DFT results

## a-Ga-Zn-O (cation ratio Ga:Zn = 1:1), Ga atom (neighbours O at 1.83, 1.85 and 1.92 Å; nearest metal Zn at 2.64 Å; 2.44 Å from the defect) with the most spin in its sphere at an O vacancy holding one H (charge 0; as H on metal; the missing O was bonded to 2 Ga and 2 Zn; nearest metals Zn at 1.9 Å, Zn at 2.0 Å, Ga at 2.4 Å, Ga at 2.4 Å and Zn at 3.1 Å)
r2SCAN meta-GGA results
remark: not checked against measurements; a learned potential made the glass; this method's Ga and In couplings were 30 to 70% too small in two measured radicals; the isotropic part lacks core polarization; this form is never the stable one in HSE06
isotropic component of the ⁶⁹Ga hyperfine coupling tensor: 1877 MHz
principal ⁶⁹Ga hyperfine coupling constant of smallest magnitude: 1813 MHz
⁶⁹Ga hyperfine coupling A$_{yy}$ (intermediate-magnitude principal value): 1817 MHz
largest-magnitude ⁶⁹Ga A-tensor principal component: 2003 MHz